{"formula": "NaCl-type magnesium selenide", "xc": "hybrid DFT (HSE06)", "computed E_g^dir [eV]": 3.52, "computed E_gap with SO coupling [eV]": 2.51, "measured": "MgSe (zinc blende, F-43m): band gap = 4.05 eV (300 K)"}